Sr₅PdAu₂ in I4/mcm, #140 was studied in r2SCAN meta-GGA, where its hyperbolic bandwidth equals 0.00 eV and its average interband ε₂ between 800 and 2500 nm equals 35.
Within r2SCAN meta-GGA, Ba₄CuAg₃ in Pmm2, #25 is found to have a hyperbolic bandwidth of 0.00 eV and an average interband ε₂ between 800 and 2500 nm of 24.